First-principles data

Formula & Symmetry & Theory & Remark & Mean distance from the Ni site to its 4 nearest neighbours [Å] \\
\hline
sigma-dinickel diphosphate & P2$_1$/c & r²SCAN & not the ground state & 2.048 \\